| crystal | symmetry | system | theory | remark | result |
|---|---|---|---|---|---|
| Ni₂Si(100) (δ phase, Ni termination) with H on one top-plane Ni site | - | b < a < c, H relaxed to the side of the vacancy, includes forming the vacancy | RPBE on rescaled rev-vdW-DF2 geometries | the same calculation in rev-vdW-DF2 missed its lab check on pure metals | segregation energy ΔE_seg referenced to a like site 4.4 Å beneath the surface (negative values favour this site) -1.39 eV |
| cubic ZrN | Fm3̄m | Ni substituting for Zr at the cation-centred (111) coherent twin boundary | RPBE on r²SCAN geometries | not checked against measurements; the reference site may not be converged; a lower structure may be missing | segregation energy at the site closest to the fault plane (negative = bound) 0.361 eV; segregation energy at the lowest-energy site near the fault (negative = bound) 0.134 eV |
| hexagonal CdSe | P6₃mc | Li interstitial at the (0001) I2 stacking fault, charge state +1 | HSE06 on r²SCAN geometries (VASP) | not checked against measurements; uncertain by about 0.01 eV from the potential step across the fault | minimum segregation energy over sites in the planar fault, for the side of the polar fault on which the defect has the lower energy, negative if bound to the fault -0.178 eV |
| Sb in place of one Al atom 2.9 Å below the Al-terminated NiAl(100) surface | - | - | r²SCAN+rVV10 on rescaled rev-vdW-DF2 geometries | the same calculation in rev-vdW-DF2 missed its lab check on pure metals | segregation energy ΔE_seg referenced to a like site 5.7 Å beneath the surface (negative values favour this site) -0.02 eV |